crystal; space group; system; functional; remark; result
stannite Cu2HgGeS4; I-42m; Pt substituting for Cu, 1 in 8; AM05; doubtful: it includes the strain energy of another functional's geometry; ΔE_sub 1.46 eV
CaYSc₂Se₄; P2/m; neutral Y-on-Ca antisite defect, 32-atom cell, from the pure elements; r²SCAN+SOC; doubtful: it includes the strain energy of another functional's geometry; ΔE_f 0.47 eV
Mg3In2Ge3N8; P-4; -; vdW-DF3-opt1; -; "theoretical maximum gap around the Fermi energy 1.348 eV; theoretical occupied-unoccupied gap 1.348 eV"
NaYP₂S₆; P1̄; neutral Y vacancy defect, 40-atom cell; r²SCAN+rVV10; -; "total spin moment per cell 1 μB; largest single-site spin moment (m_max) 0.180 μB"
InAl₃GaBP₆; Cm; -; MACE-MPA-0 (machine-learned potential); -; bulk elastic modulus 88 GPa
Cd3HgS2Se2; R3m; (11-20) surface, 4.2 Å film; PBEsol; -; E_vac − E_VBM 5.71 eV
MgPb3Sn2Se6; P3m1; -; BEEF-vdW; -; "C13 33.80 GPa; C33 73.62 GPa; C44 35.04 GPa; VRH Poisson's ratio 0.270"
AcBr2I; Cmcm; (110) surface, 8.9 Å film; LDA; -; theoretical band gap 2.75 eV
InGaAl₃N₅; Cm; Zn incorporated on the Al sublattice (site 2 of 3), 1 in 9; vdW-DF2; doubtful: it includes the strain energy of another functional's geometry; ΔE_sub 4.44 eV
V₂RuSi₂; P4/mbm; -; PBEsol; -; average DOS within approximately ±0.4 eV of the Fermi level 0.964 states/eV per atom
ScRhAs(101̄0); P6̄2m; 22.7 Å film; r2SCAN; -; work function Φ 3.52 eV
Mg4TeS3; Cm; -; PET-OMAD-S (machine-learned potential); -; "arithmetic mean of the Voigt and Reuss shear moduli 14.98 GPa; VRH-averaged elastic modulus E 40.75 GPa; frequency of the highest optical mode at Γ in the computed cell 337.9 cm-1; MgTe–MgS mixing energy (P63mc endmembers as reference) 41.42 meV atom⁻¹; VRH Poisson's ratio 0.360; polycrystalline P-wave velocity 5.059 km s⁻¹"